Within r²SCAN, WSi2 (I4/mmm) (C11b structure, in biaxial tension in (001), equal strains in the plane, free along its normal) is found to have an elastic strain energy per atom under a biaxial strain of 12% of 479.0 meV/atom.

Within r²SCAN, interfacial Ru in the Ir(111)/Ti-TiN(111) coincidence interface (Ti-terminated TiN) (optimal segregation site, A = 1.02 nm² per solute, coincidence lattice of 16:13 surface meshes, azimuthal rotation 13.9°, TiN strained by 0.8% and 0.8%) (remark: an idealized interface, with no sites tried inside the TiN) is found to have a shortest Ru-Ir distance from the solute of 2.67 Å, a Bader partial charge of the Ru impurity atom of 0.37 e, an atomic magnetic moment of the Ru solute, Hirshfeld partitioning of 0.00 μB and a ruthenium solute atomic volume from Voronoi analysis of 13.9 Å^3.